{"formula": "single Y atom on freestanding 1H-MoSe2 monolayer with two adjacent Se column vacancies (four Se atoms missing)", "xc": "HSE06+rVV10 on r²SCAN+rVV10 geometries", "remark": "the same calculation in r2SCAN+rVV10 missed its lab check", "E_ads at the most favorable site, referenced to the isolated atom, positive for binding [eV]": 6.52, "energy change from an adatom on the pristine sheet to the most stable site [eV]": -4.44}
{"formula": "nickel monosilicide", "sg": "Pnma, No. 62", "case": "complex of off-centre C_Ni with one H interstitial, MnP prototype, 96-site supercell, pair distance 1.08 Å, 3 common host neighbours, C coordinated by 3 Si and 1 Ni, H by 6 Si", "xc": "r2SCAN meta-GGA", "remark": "not checked against measurements; may include binding to the vacancy beside C; the interaction reaches far, so further shells and periodic images may matter", "binding energy Eb (positive values indicate an attractive interaction) [eV]": 0.934}